Calculated properties

When a (11-20) slab of rhombohedral KBrF6 (R-3m) (3.8 Å thick) is calculated with HSE06, the ionization energy is 8.94 eV. When a (110) thin film of Zr3Se (thickness of about 8 Å, with substitution of the outermost Zr by Sn) is calculated with PBEsol, the work function is 4.28 eV. When a neutral Ru-on-Cr antisite in Nb2CrRuN2 (P4mm) (24-atom cell) is calculated with OFR2, the density of states within about 0.4 eV of the Fermi level is 0.686 states/eV per atom. When monoclinic Bi3TeSe3 (P21/m) is calculated with HSE06, the density of states within about 0.4 eV of the Fermi level is 0.286 states/eV per atom. We ran HSE12+SOC on a (010) slab of laurionite-type SrHOI (8.4 Å thick) (remark: doubtful: it includes the strain energy of another functional's geometry) and found that its surface energy is 0.38 J/m2. We ran LDA+SOC on Na substituting for Pd in B2 PdAl (Pm-3m) (1 in 16) and found that its density of states within about 0.4 eV of the Fermi level is 0.326 states/eV per atom. When a (10-10) slab of D019 WIr3 (19.0 Å thick) is calculated with BLYP, the calculated band gap is 0.00 eV. We ran HSE06 on substitutional aluminum on the zinc site in rhombohedral CaZn (R-3m) (1/14 substitution) and found that its substitution energy is -0.08 eV. When LaAg3Al (I4mm) is calculated with PET-OMAD-S (machine-learned potential) (remark: doubtful: it relaxed to a cell whose proportions differ from the given one's by over 8%), the elastic constant C11 is 71.93 GPa, the elastic constant C12 is 75.84 GPa, the elastic constant C13 is 71.75 GPa, the elastic constant C33 is 106.5 GPa and the elastic constant C44 is 25.11 GPa. We ran PET-OMAD-S (machine-learned potential) on monoclinic Ga3AlPN2As (Pm) and found that its transverse speed of sound in a polycrystal is 3.592 km/s and its elastic Debye temperature is 475.7 K. We ran HSE06 on In substituting for Al in NbIrCuAl (F-43m) (1 in 8) and found that its calculated widest gap near the Fermi level is 0.507 eV and its calculated gap between filled and empty levels is 0.507 eV. We ran LDA on the (100) surface of Ca2HfO4 (Pbam) (8.5 Å film) and found that its calculated band gap is 2.32 eV. When substitutional bismuth on the lead site (site 2 of 2) in trigonal RbNaPb2As2 (P3m1) (1/8 substitution) is calculated with PBEsol (remark: doubtful), the substitution energy is 0.34 eV. We ran PBEsol+DMFT on a (001) slab of orthorhombic Ti3Cr2N5 (Immm) (14.6 Å thick) and found that its largest lasting moment of a d shell in the paramagnet is 2.248 μB and its largest instantaneous moment of a d shell is 2.683 μB. We ran HSE06 on a (11-20) slab of rhombohedral RuCo2Ni (R3m) (5.1 Å thick) (remark: doubtful: the run may have ended in a false, metastable or unconverged electronic or spin state) and found that its work function is 4.31 eV. When a (11-20) slab of hexagonal Nb4C2SiGe (P-6m2) (4.8 Å thick) is calculated with PBEsol, the density of states within about 0.2 eV of the Fermi level is 0.435 states/eV per atom.